compound; space group; case; method; remark; isotropic ¹⁷⁷Hf hyperfine coupling a [MHz]; axial ¹⁷⁷Hf hyperfine coupling b (A∥ = a + 2b) [MHz]
o-HfO₂; No. 29; pair made of a strontium dopant on a hafnium site and a strontium dopant on a hafnium site, charge -1, spin 1/2, about C1 symmetry, nucleus: Hf with 7 O at 2.01 to 2.29 Å, 2.09 Å from the atom with the most spin; PBEsol on HSE06 geometries; "the electron may be partly the host's own; the isotropic part lacks core polarization"; -17.5; -0.70